compound & space group & functional & DOS within ~0.4 eV of E$_{F}$ [states/eV per atom] \\
\hline
Ti$_{2}$NiZn$_{5}$ & I4/mmm & DFT-PBEsol & 0.638 \\